First-principles data

amorphous InGaZnO₄ with a low mass density of 5.53 g cm⁻³, In atom (with a share of the trapped electrons; neighbours O at 2.07, 2.19 and 2.23 Å; nearest metal In at 2.93 Å; 2.23 Å from the defect) at an O vacancy holding one H (charge -1; as H on metal; the missing O was bonded to 3 In and 1 Ga; nearest metals Ga at 2.0 Å, In at 2.2 Å, In at 2.3 Å, In at 2.7 Å and In at 3.0 Å) / r²SCAN ΔSCF (remark: not checked against measurements; a learned potential made the glass; metals trap two of the electrons, and in HSE06 such forms are almost never as stable as charge +1; without the cell's charged background, about 0.2 eV higher per unit of positive charge) / ΔEB(In 3d) with respect to the pristine-film In average 0.00 eV